Simulation summary

| formula | functional | remark | result |
|---|---|---|---|
| cubic indium phosphide (100) deposited on loellingite iron diarsenide (101) | r²SCAN+rVV10 | - | work of interfacial separation 1.97 J/m2; closest atomic contact across the interface 2.24 angstrom; potential step due to the interface dipole 0.747 eV |
| P42/mnm CrO2(100) on Fm-3m TaN(100) | r²SCAN+rVV10 | - | work of interfacial separation 3.34 J/m2; closest atomic contact across the interface 1.82 angstrom; work function of CrO2 minus that of TaN 3.37 eV |
| hexagonal indium(III) selenide (10-10) deposited on tetragonal copper indium diselenide (110) | r²SCAN+rVV10 | - | work of interfacial separation 0.519 J/m2; closest atomic contact across the interface 2.40 angstrom; potential step due to the interface dipole -0.0593 eV |
| hexagonal dihafnium sulfide (0001) deposited on tetragonal AgYTe2 (001) | r²SCAN+rVV10 | this method failed a lab check: work of separation | work of interfacial separation 2.09 J/m2 |
| cubic ruthenium aluminide (100) deposited on orthorhombic LaOS (110), lattice match 2 | r²SCAN+rVV10 | this method failed a lab check: work of separation | work of interfacial separation 2.61 J/m2 |
| C2/m As2Te3(100) on Fm-3m NaCl(100) | r²SCAN+rVV10 | - | work of interfacial separation 0.170 J/m2; closest atomic contact across the interface 3.18 angstrom; potential step due to the interface dipole 0.00593 eV |
| niobium (110)/rock salt-type titanium nitride (110) | r²SCAN+rVV10 | - | work of separation (WoS) 3.78 J/m2; min(W_sep, 2γ_metal) 3.78 J/m2; Young–Dupré contact angle 58.3 degrees; interfacial distance 1.92 angstrom |
| Fm-3m BaO(100) on P42/nmc HfO2(100), fit 2 | r²SCAN+rVV10 | - | work of interfacial separation 1.42 J/m2; closest atomic contact across the interface 2.05 angstrom; potential step due to the interface dipole -2.31 eV |
| monoclinic CuAl (10-1) deposited on rhombohedral RbHoO2 (10-14) | r²SCAN+rVV10 | this method failed a lab check: work of separation | work of interfacial separation 1.16 J/m2 |
| tetragonal Ba4As2O (001) deposited on orthorhombic Si2CN4 (100) | r²SCAN+rVV10 | - | work of interfacial separation 0.796 J/m2; closest atomic contact across the interface 2.42 angstrom; potential step due to the interface dipole -1.67 eV |
| cubic cobalt disilicide (111) deposited on monoclinic bismuth vanadate (110) | r²SCAN+rVV10 | this method failed a lab check: work of separation | work of interfacial separation 1.04 J/m2 |
| cubic strontium chloride (111) deposited on orthorhombic Sr3Sn2O7 (100) | r²SCAN+rVV10 | - | work of interfacial separation 0.420 J/m2; closest atomic contact across the interface 2.43 angstrom; potential step due to the interface dipole 1.04 eV |
| I41/a BaMoO4(001) on P-4m2 AlGaAs2(001) [zincblende (100)] | r²SCAN+rVV10 | - | work of interfacial separation 0.760 J/m2; closest atomic contact across the interface 2.10 angstrom; potential step due to the interface dipole -1.56 eV |
| C15 YRh2 (110) deposited on monoclinic zirconium triselenide (001) | r²SCAN+rVV10 | this method failed a lab check: work of separation | work of interfacial separation 2.05 J/m2 |
| bcc lithium (100) deposited on hexagonal beryllium (10-11), lattice match 4 | r²SCAN+rVV10 | - | work of interfacial separation 1.64 J/m2; closest atomic contact across the interface 2.24 angstrom; work function of Li minus that of Be -2.12 eV |
| tetragonal AlInAs2 (001) [zincblende (100)] deposited on orthorhombic Sr3P4 (110) | r²SCAN+rVV10 | - | work of interfacial separation 0.937 J/m2; closest atomic contact across the interface 2.49 angstrom; potential step due to the interface dipole 1.60 eV |